Q: What does SevenNet-0 (machine-learned potential) give for InGa2AlO6 (Cm)?
A: The V/N is 11.5 A^3/atom.

Task: estimate the GGA-PBEsol result for W<sub>2</sub>CrMoO<sub>12</sub> (Imm2).
Answer: V/N 13.6 A^3/atom

Q: What does PET-OMat-S (machine-learned potential) give for Pt<sub>2</sub>Ni<sub>3</sub> (C2/m)?
A: The V/N is 12.9 A^3/atom.

Task: estimate the GGA-PBEsol result for Zn2SSe (Cm).
Answer: V/N 20.7 A^3/atom